At the r2SCAN meta-GGA level, Ba2SnTe3 (C2/c) (at 1.5 GPa) shows a V/N of 39.3 A^3/atom. At the r2SCAN meta-GGA level, rhombohedral CuK4RbSb2 (R-3m, No. 166) shows an average electron effective mass of 0.22 mₑ. According to PBEsol+D3+SOC, trigonal KNaRbSb (P-3m1, No. 164) has a theoretical energy band gap of 0.15 eV. According to r²SCAN+D3(BJ), C8H14O6Se2 (P-1) (remark: doubtful) has an average electron effective mass of 1.63 mₑ. At the LAK level, tetragonal Cs2I5Sc (P4/mmm, No. 123) (under uniaxial strain of -0.75% in the [001] direction) (remark: doubtful) shows a hole eff. mass (directional harmonic avg.) of 0.895 mₑ. According to MACE-MPA-0 (machine-learned potential), monoclinic BaHfO8Sb2 (C2/m, No. 12) (remark: without LO-TO splitting) has a top zone-centre optical mode of 812 1/cm. At the HSEsol level, SrCaPb2Te4 (Imma) (Imma order with 46% unlike pairs) shows a theoretical energy band gap of 2.36 eV. According to HSE12s, orthorhombic Mg2O6PSb (Cmcm, No. 63) has a theoretical smallest valence-to-conduction band gap at the same k-point of 4.664 eV. According to MVS, HfO2 (Pa-3) (on the lattice of PtO2) has a median photon energy hν for optical transitions of 10.77 eV. According to BEEF-vdW, Ga2TeSe (P-3m1) has a hole eff. mass (directional harmonic avg.) of 0.323 mₑ. According to r2SCAN meta-GGA, rhombohedral O6ScTiY2 (R-3, No. 148) has a ΔE_f of -3.66 eV/atom. According to r2SCAN meta-GGA, rhombohedral Ag6Ni (R-3m, No. 166) has a ΔE_f of 0.16 eV/atom. At the GW (G₀W₀@PBE) level, rhombohedral AlInLa2O6 (R-3, No. 148) shows an E_onset (α = 10 μm⁻¹) of 6.318 eV, a reflectivity R(λ = 589 nm) of 11.53 %, a refractive index n (λ = 589 nm) of 2.029, a 589 nm extinction coefficient of 0.000, a refractive index n (λ = 193 nm) of 3.001 and a 193 nm extinction coefficient of 0.305. According to PET-OMat-S (machine-learned potential), rhombohedral Mn6STe5 (R3, No. 146) (under uniaxial strain of +1.6% in the [11-20] direction) (remark: doubtful: it relaxed to a cell whose proportions differ from the given one's by over 8%) has a V/N of 22.2 A^3/atom. At the r2SCAN meta-GGA level, Nb2WVO8 (Cmmm) (remark: not the ground state) shows a net magnetic moment μ of 0.24 μB/atom. According to GFN1-xTB (tight binding), tetragonal ordered Sn0.2Si0.8 (I-4m2, No. 119) has a V/N of 23.7 A^3/atom.